Calculated properties

1. the reaction CH3OH* + F* → CH3O* + HF* on Mo(110) precovered with 7.1 F per nm², 1.12 nm² cell: r2SCAN+rVV10//rev-vdW-DF2 (remark: the same calculation in rev-vdW-DF2 missed its lab check on clean surfaces' barriers; the layer rearranges into a higher form than its reference, and a lower one may exist) activation barrier from the separately adsorbed reactants 0.59 eV, energy of the transition state less that on the clean surface, both relative to the gas 0.15 eV
2. reaction CCC(CH3)CO* + O* → CCC(CH2)CO* + OH* on the Ru(10-15) surface: rev-vdW-DF2 (remark: this method missed its lab check) activation barrier from the separately adsorbed reactants 1.40 eV
3. reaction CH2CH* + O* → C2H2* + OH* on the Rh(111) surface: rev-vdW-DF2 (remark: this method missed its lab check; a lower path, on which other bonds change too, may exist) activation barrier from the separately adsorbed reactants 1.15 eV
4. reaction CH3CH2C(O)CHCCC* + O* → CH3CHC(O)CHCCC* + OH* on the Ir(211) surface: RPBE//rev-vdW-DF2 activation barrier from the separately adsorbed reactants 1.90 eV